Computed values

DFT (PBEsol) run on MgCd2SeSTe [No. 8], +1% equibiaxial strain in (001) finished: theoretical energy gap = 0.98 eV
B1WC run on Mg2AlNbO6 (magnesium aluminum niobium oxide) [No. 146] finished: theoretical energy gap = 5.15 eV